Hf7As2P2 (Imm2) by r2SCAN → formation energy from the elements -1.04 eV/atom
InLiSbS<sub>4</sub> (Imma) by r2SCAN → formation energy from the elements -0.70 eV/atom